Simulation summary

| crystal | case | functional | remark | result |
|---|---|---|---|---|
| the reaction Al(CH3)3* → Al(CH3)2* + CH3* on Mo(110) precovered with 5.3 I per nm² | 1.12 nm² cell | harmonic transition-state theory on RPBE//rev-vdW-DF2 | getting through the layer probably has a higher barrier; DFT didn't follow the whole path; may be too fast, as any rise to the separated fragments isn't counted; the reactant is unbound in this method, so this means little | log10 of the forward rate constant in s⁻¹ (200 °C) -3.9; log10 of the forward rate constant in s⁻¹ (300 °C) -1.6; log10 of the forward rate constant in s⁻¹ (400 °C) 0.0 |
| the reaction Ir(EtCp)(cod)* + O* → Ir(cod)* + cyclo[C(CH2CH3)(O)CHCHCHCH]* on Ir(211) | cod: 1,5-cyclooctadiene | harmonic transition-state theory on optB88-vdW//rev-vdW-DF2 | the same calculation in rev-vdW-DF2 missed its lab check on barriers; an adsorbate's ring lies on the surface, and has nearly left its metal; the saddle is only one stage's, and another may be higher; the barrier may be far too high, as the path may not begin at the reactant's lowest pose; DFT didn't follow the whole path | log10 of the forward rate constant in s⁻¹ (200 °C, per site at unit coverages) -6.8; log10 of the forward rate constant in s⁻¹ (300 °C, per site at unit coverages) -3.3; log10 of the forward rate constant in s⁻¹ (400 °C, per site at unit coverages) -0.9 |
| reaction Rh(EtCp)(chd)* + H* → Rh(chd)* + EtCpH* on Rh(211) | EtCpH: 1-ethylcyclopentadiene, chd: 1,3-cyclohexadiene | harmonic transition-state theory on RPBE//rev-vdW-DF2 | an adsorbate's ring lies on the surface, and has nearly left its metal; the path may rise further; only an estimate, as no saddle converged | log10 of the forward rate constant in s⁻¹ (200 °C, per site at unit coverages) -16.5; log10 of the forward rate constant in s⁻¹ (300 °C, per site at unit coverages) -11.2; log10 of the forward rate constant in s⁻¹ (400 °C, per site at unit coverages) -7.5 |